Compound; System; Theory; Remark; Result
the reaction WCl5(g) + 2 SiCl4(g) + 13/2 H2(g) → WSi2(s) + 13 HCl(g); -; ωB97M(2) with measured sublimation enthalpies and rev-vdW-DF2's formation energy of the solid; the same calculation in ωB97M-V missed its lab check; heat of reaction at 298 K (ΔH) 5.17 eV
4-formula-unit SrTiO3 perovskite supercell with 1 Ga substituted for Ti and 1 F for O; lowest-energy configuration found, zero stress, space group Pm; r²SCAN+rVV10; not checked against measurements; "maximum deviation of oxygen from its ideal crystallographic position 0.25 Å; maximum deviation of fluorine from its ideal crystallographic position 0.24 Å"
Sn + Sb system (two neutral atoms in free space); lowest-energy state found, zero impact parameter, as a function of c.m. collision energy; scalar-relativistic MP2; not checked against measurements; "r_min at 1 eV 2.029 Å; r_min at 3 eV 1.935 Å; r_min at 10 eV 1.752 Å; r_min at 30 eV 1.520 Å; r_min at 100 eV 1.241 Å; r_min at 300 eV 0.997 Å"
aqueous reaction Ge(OH)3-OH + H3PO4 (Ge-O bond cleavage); extra explicit waters: 3, etchant: 1 M, mechanism: associative, path: alternative to the lowest found; r²SCAN-D4/SMD//B3LYP-D4; this method missed its lab check; maximum Gibbs energy rise from the reactants or any minimum to a later transition state at 25 °C 33.9 kJ/mol